Computed values

Compound & Case & Method & Remark & Result \\
\hline
amorphous HfO$_{2}$ sandwiched between TaN(001) electrodes & Ta atom (bonded to 6 N at 2.15 to 2.27 Å and 1 Ta at 2.85 Å; 4.3 Å into the electrode from the electrode's outer plane) in a stack & r2SCAN ΔSCF & atoms' shifts narrowly missed their lab check; one small model of the interface & difference of the Ta 4f binding energy from that of gaseous TaF5 (the solid's counted from the Fermi level, and the gas's from the vacuum level) -11.82 eV; core-level Ta 4f binding-energy shift (relative to the mean line inside the electrode) -0.06 eV \\
monoclinic HfO2(001) between TaC(001) electrodes & mean line of the regular Ta atoms inside the electrode in a stack & r2SCAN ΔSCF & one small model of the interface & difference of the Ta 4f binding energy from that of gaseous TaF5 (the solid's counted from the Fermi level, and the gas's from the vacuum level) -11.98 eV \\
TaN(001)/amorphous SiO$_{2}$/TaN(001) with an excess of 4.0 O atoms nm⁻² & Ta atom (bonded to 1 O at 1.97 Å and 5 N at 2.13 to 2.40 Å; in the electrode's outer plane) in a stack & r2SCAN ΔSCF & atoms' shifts narrowly missed their lab check; one small model of the interface & difference of the Ta 4f binding energy from that of gaseous TaF5 (the solid's counted from the Fermi level, and the gas's from the vacuum level) -11.11 eV; core-level Ta 4f binding-energy shift (relative to the mean line inside the electrode) 0.71 eV \\
TaN(001)/amorphous Al$_{2}$O$_{3}$/TaN(001) with an excess of 4.8 O atoms nm⁻² & Ta atom (bonded to 5 N at 2.04 to 2.31 Å; 2.0 Å from the defect's centre; in the electrode's outer plane) at an O vacancy (2.0 Å into the amorphous Al2O3 from the electrode's outer plane) in a stack & LAK ΔSCF on r2SCAN geometries & atoms' shifts narrowly missed their lab check; one small model of the interface; the stack has a lower, rebuilt form; a lower structure may be missing & difference of the Ta 4f binding energy from that of gaseous TaF5 (the solid's counted from the Fermi level, and the gas's from the vacuum level) -11.64 eV; core-level Ta 4f binding-energy shift (relative to the mean line inside the electrode without the defect) 0.01 eV \\